Calculated properties

compound, system, method, EA [eV]
In2SeS, sheet, WC, 4.22